Computed values

KRbCs2Br4 [#10] by r2SCAN+rVV10 → average Bader volume of Cs 40.4 Å³, average Bader volume of Rb 29.4 Å³, average Bader volume of K 23.2 Å³, average Bader volume of Br 48.6 Å³
RbCsSiTeSeS [#12] by r2SCAN+rVV10 → average Bader volume of Cs 40.2 Å³, average Bader volume of Rb 30.1 Å³, average Bader volume of Si 9.7 Å³, average Bader volume of Te 54.1 Å³, average Bader volume of Se 45.0 Å³, average Bader volume of S 35.6 Å³
RbKNaBP2 [C2/m] by r2SCAN+rVV10 → average Bader volume of Rb 29.8 Å³, average Bader volume of K 23.5 Å³, average Bader volume of Na 10.6 Å³, average Bader volume of B 19.6 Å³, average Bader volume of P 40.4 Å³
Sn2Ga2CaSr [#194] by r2SCAN → average Bader volume of Sr 19.7 Å³, average Bader volume of Ca 16.1 Å³, average Bader volume of Ga 25.1 Å³, average Bader volume of Sn 38.4 Å³
Sn2IrLa [#71] by r2SCAN → average Bader volume of La 22.9 Å³, average Bader volume of Ir 26.1 Å³, average Bader volume of Sn 24.5 Å³
MnTl5Cl8 [#65] by r2SCAN+U+rVV10 → average Bader volume of Tl 32.5 Å³, average Bader volume of Mn 9.7 Å³, average Bader volume of Cl 31.2 Å³
LaGeI [#164] by r2SCAN+rVV10 → average Bader volume of La 23.8 Å³, average Bader volume of Ge 24.5 Å³, average Bader volume of I 48.7 Å³
V5P2N [#55] by r2SCAN → average Bader volume of V 9.7 Å³, average Bader volume of P 16.6 Å³, average Bader volume of N 9.9 Å³